{"compound": "a-SiO₂ with 4.1 F/nm²", "system": "reaction F* + MoOCl4 → MoOFCl4* (bound by one of its O in the place of that F), 1.45 nm² supercell", "method": "r2SCAN+rVV10", "remark": "one patch of a glass that a learned potential made; the slab has a lower form", "Mo-F distance at the transition state (a bond that the reaction forms) [Å]": 2.26, "O-Si distance at the transition state (a bond that the reaction forms) [Å]": 1.96, "F-Si distance at the transition state (a bond that the reaction breaks) [Å]": 1.70, "lower bound on the transition state's imaginary frequency [cm-1]": 45}
{"compound": "non-crystalline HfO₂ with 6.7 surface OH groups per square nanometer", "system": "trichloro(propyl)silane adsorbed, 1.19 nm² supercell", "method": "transition-state theory on ωB97M-V//r2SCAN+rVV10", "remark": "not checked against measurements; includes a rearrangement of the surface; one patch of a glass that a learned potential made", "Arrhenius activation energy of molecular desorption (250 °C) [eV]": 0.91, "log10 of the rate constant of molecular desorption in s⁻¹ (150 °C)": 8.0, "log10 of the rate constant of molecular desorption in s⁻¹ (250 °C)": 10.1, "log10 of the rate constant of molecular desorption in s⁻¹ (350 °C)": 11.5, "log10 of the rate constant of molecular desorption in s⁻¹ (450 °C)": 12.5}
{"compound": "clean TiN(100)", "system": "reaction 2 PC4H10O3* → PC4H10O2* + PC4H9O3* + HO* at a full inhibitor layer of butylphosphonic acid (bound by BuPO3H2 → PC4H10O3* + ½ H2; 5.6 per nm²), 1.78 nm² supercell", "method": "transition-state theory on rev-vdW-DF2//r2SCAN+rVV10", "remark": "r2SCAN+rVV10 missed its lab check on layers' densities and losses; with estimated vibrations", "Arrhenius activation energy of the forward reaction (250 °C) [eV]": 2.62, "log10 of the rate constant of the forward reaction in s⁻¹ (250 °C)": -11.9, "log10 of the forward rate per site in s⁻¹, ignoring the reverse reaction (250 °C)": -11.9}
{"compound": "clean W(110)", "system": "Mo(C6H6)2 adsorbed on a full inhibitor layer of butanethiol (bound by BuSH → C4H9S* + ½ H2; 6.1 per nm²), cell footprint 1.48 nm², gas pressure set to 10 Pa", "method": "transition-state theory on optB88-vdW//r2SCAN+rVV10", "remark": "not checked against measurements; a structure isn't fully relaxed; with estimated vibrations", "log10 of the equilibrium fractional coverage by the intact molecule, ignoring reactions (250 °C)": -6.1}
{"compound": "amorphous MoO₃ with 4.1 OH/nm² (model of the native oxide on Mo)", "system": "reaction C6H11O* + H2O → C6H12O + OH* at a full inhibitor layer of 3-hexyne (bound by hexyne + H* → C6H11*; 2.7 per nm²), 1.46 nm² supercell", "method": "HSE06-D3(BJ)//r2SCAN+rVV10", "remark": "r2SCAN+rVV10 missed its lab check on layers' densities and losses; one patch of a glass that a learned potential made; the reference surface relaxed to a lower form", "reaction energy (from the separated reactants to the adsorbed products) [eV]": -0.14, "reaction energy (from the separated reactants to the separated products) [eV]": 0.57, "desorption energy of the gaseous product [eV]": 0.72}
{"compound": "clean Ru(0001) versus clean amorphous Al₂O₃", "system": "initial uptake of tricarbonyl(2,3-dimethylbutadiene)ruthenium with no inhibitor, p_precursor = 10 Pa", "method": "transition-state theory on r2SCAN+rVV10 (no better than guessing on published processes)", "remark": "this method missed its lab check on sticking probabilities; first steps on ideal surfaces, not a film's selectivity; one patch of a glass that a learned potential made; the limits are for a further step that takes 1 s or no time; this approach missed its lab check on selectivity; uptake on Ru(0001) may be too high", "lower limit of log10 of the uptake rate on Ru(0001) over that on bare Al2O3 (150 °C)": 0.0, "lower limit of log10 of the uptake rate on Ru(0001) over that on bare Al2O3 (250 °C)": 0.3, "lower limit of log10 of the uptake rate on Ru(0001) over that on bare Al2O3 (350 °C)": 1.0, "upper limit of log10 of the uptake rate on Ru(0001) over that on bare Al2O3 (150 °C)": 5.0, "upper limit of log10 of the uptake rate on Ru(0001) over that on bare Al2O3 (250 °C)": 6.2, "upper limit of log10 of the uptake rate on Ru(0001) over that on bare Al2O3 (350 °C)": 6.1}
{"compound": "Mo(110) with a (2×1) array of threefold-coordinated O adatoms at a coverage of 0.5 ML", "system": "reaction [C4H9S]* + Ru(tmm)(CO)3 → [C4H9S]Ru(tmm)(CO)2* + CO (Ru(tmm)(CO)3 = tricarbonyl(trimethylenemethane)ruthenium) at a full inhibitor layer of butanethiol (bound by BuSH → C4H9S* + ½ H2; 5.0 per nm²), less one molecule per cell,, cell footprint 1.82 nm², gas pressure set to 10 Pa", "method": "transition-state theory on r2SCAN+rVV10", "remark": "not checked against measurements; a higher saddle may lie on the way; an unconfirmed saddle; the reference layer relaxed to a lower form; with estimated vibrations", "Arrhenius activation energy of the reaction from the adsorbed state (250 °C) [eV]": 2.20, "log10 of the prefactor of the reaction from the adsorbed state in s⁻¹ (250 °C)": 12.5, "log10 of the rate constant of the reaction from the adsorbed state in s⁻¹ (250 °C)": -8.7, "log10 of the reverse rate constant in s⁻¹ (250 °C)": 8.2, "log10 of the reaction probability per collision (250 °C)": -22.8}
{"compound": "clean Ru(0001)", "system": "TiI4 adsorbed on a full inhibitor layer of butanethiol (bound by BuSH → C4H9S* + ½ H2; 5.7 per nm²), 1.57 nm² supercell", "method": "transition-state theory on optB88-vdW//r2SCAN+rVV10", "remark": "not checked against measurements; with estimated vibrations", "Arrhenius activation energy of molecular desorption (400 °C) [eV]": 0.76, "log10 of the rate constant of molecular desorption in s⁻¹ (250 °C)": 10.0, "log10 of the rate constant of molecular desorption in s⁻¹ (400 °C)": 11.7, "log10 of the rate constant of molecular desorption in s⁻¹ (550 °C)": 12.7}
{"compound": "bare CoSi2(111), ending in a Si-Co-Si trilayer", "system": "reaction Mo(CO)6 → Mo(CO)5* + CO*, 1.10 nm² cell", "method": "RPBE//r2SCAN+rVV10", "remark": "r2SCAN+rVV10 missed its lab check on barriers; a higher saddle may lie on the way; other bonds change too", "transition-state energy (relative to the separated reactants) [eV]": 1.70}
{"compound": "bare Pt(111)", "system": "reaction [C4H7O]* + MoCl5 → Cl* + [C4H7O]MoCl4* at a full inhibitor layer of butanal (bound by butanal → C4H7O* + ½ H2; 5.4 per nm²), 1.67 nm² cell", "method": "r2SCAN+rVV10", "remark": "an unconfirmed saddle; the reference layer relaxed to a lower form", "Bader charge of the reacting Pt atom at the transition state [e]": 0.09, "Bader charge of the reacting O atom at the transition state [e]": -1.21, "Bader charge of the reacting Mo atom at the transition state [e]": 1.92, "Bader charge of the reacting Cl atom at the transition state [e]": -0.48}
{"compound": "clean NiAl(110)", "system": "methoxo(methyl)bis(methylcyclopentadienyl)hafnium adsorbed, cell footprint 0.92 nm², gas pressure set to 10 Pa", "method": "transition-state theory on optB88-vdW//r2SCAN+rVV10", "remark": "not checked against measurements", "log10 of the equilibrium fractional coverage by the intact molecule, ignoring reactions (250 °C)": -4.3}
{"compound": "clean Cu(111)", "system": "H2 adsorbed on a full inhibitor layer of isopropanol (bound by iPrOH → C3H7O* + ½ H2; 3.4 per nm²), 1.48 nm² supercell", "method": "r2SCAN+rVV10", "change in the cell's dipole moment on adsorption (positive if its positive end points outward) [e Å]": 0.00, "change in work function on adsorption [eV]": 0.00, "zero-point correction to the adsorption energy [eV]": 0.07, "harmonic entropy of adsorption (250 °C, 1 bar) [J/(mol K)]": -84}
{"compound": "a-Si₃N₄ surface bearing 4.3 NH₂ groups and 4.3 NH groups per nm²", "system": "reaction Ru(tmm)(CO)3 → Ru(tmm)(CO)2* + CO (Ru(tmm)(CO)3 = tricarbonyl(trimethylenemethane)ruthenium) at a full inhibitor layer of pinacolborane (bound by HBpin + H* → BC6H12O2* + H2; 1.7 per nm²), less one molecule per cell,, cell footprint 1.16 nm², gas pressure set to 10 Pa", "method": "transition-state theory on optB88-vdW//r2SCAN+rVV10", "remark": "not checked against measurements; an unconfirmed saddle; its edge-sharing tetrahedra may be unusually reactive; one patch of a glass that a learned potential made; the slab has a lower form; with estimated vibrations", "log10 of the net rate per site in s⁻¹, ignoring competing reactions (150 °C)": -7.9, "log10 of the net rate per site in s⁻¹, ignoring competing reactions (250 °C)": -6.4, "log10 of the net rate per site in s⁻¹, ignoring competing reactions (350 °C)": -5.4}
{"compound": "H-terminated Ge(100)-(2×1), one H per surface dimer atom", "system": "reaction Ge-H* + Si2H6 → Ge-SiH2(SiH3)* + H2, 1.28 nm² supercell", "method": "r2SCAN+rVV10", "remark": "not checked against measurements; other bonds change too", "reaction energy (from the separated reactants to the adsorbed products) [eV]": -0.47, "reaction energy (from the separated reactants to the separated products) [eV]": -0.43, "desorption energy of the gaseous product [eV]": 0.04}
{"compound": "hydroxylated rutile SnO₂(110), with 4.7 terminal OH and 4.7 bridging OH per nm²", "system": "reaction O-H* + MoO2Cl2 → O-MoO2Cl* + HCl, cell footprint 1.29 nm², gas pressure set to 10 Pa", "method": "transition-state theory on rev-vdW-DF2//r2SCAN+rVV10", "remark": "this method missed its lab check on sticking probabilities; sensitive to the slab's thickness", "Arrhenius activation energy of the reaction from the adsorbed state (250 °C) [eV]": 0.59, "log10 of the rate constant of the reaction from the adsorbed state in s⁻¹ (250 °C)": 7.7, "log10 of the reverse rate constant in s⁻¹ (250 °C)": 9.8, "log10 of the reaction probability per collision (250 °C)": -4.4}
{"compound": "bare NiSi(010), in the setting Pnma, whose b is the shortest axis", "system": "reaction RuCp2 → Ru(C5H5)* + C5H5* (RuCp2 = bis(cyclopentadienyl)ruthenium), 1.13 nm² cell", "method": "r2SCAN+rVV10", "remark": "this method missed its lab check on barriers; a higher saddle may lie on the way; a structure isn't fully relaxed; crowded by its periodic images; the adsorbed molecule has a nearly broken bond; the path was followed in a higher electronic state; the slab has a lower form", "activation barrier (from the adsorbed state) [eV]": 1.50}